Simulation summary

## BiGaPt2Zr2 (space group #115)
r²SCAN results
modulus of rigidity: 59 GPa
Young's modulus (Y): 156 GPa

## Na3NO4 (sodium orthonitrate) (space group #8)
r²SCAN results
remark: without LO-TO splitting
highest optical phonon frequency at Γ: 960 1/cm